Simulation summary

[transition-state theory on HSE06-D3(BJ)//r2SCAN+rVV10 with a ωB97M-V cluster correction] otherwise H-passivated Si(001)-2×1 surface with rebonded SB steps, reaction SiH2Cl2(g) → SiHCl2* + H* (dissociative adsorption) at the two atoms of the upper terrace's last dimer (bare Si and bare Si), 4.73 nm² simulation cell (remark: r2SCAN+rVV10 missed its lab check on barriers): decadic logarithm of the rate per available site in 1/s, from the gas phase over the barrier, at 1 Torr and 400 °C = 1.9, decadic logarithm of the rate per available site in 1/s, from the gas phase over the barrier, at 1 Torr and 600 °C = 1.8, decadic logarithm of the rate per available site in 1/s, from the gas phase over the barrier, at 1 Torr and 800 °C = 1.8, decadic logarithm of the rate per available site in 1/s, from the gas phase over the barrier, at 1 Torr and 1000 °C = 1.8, lg(k/s⁻¹), adsorbed state → TS, at 400 °C = 9.7, lg(k/s⁻¹), adsorbed state → TS, at 600 °C = 10.0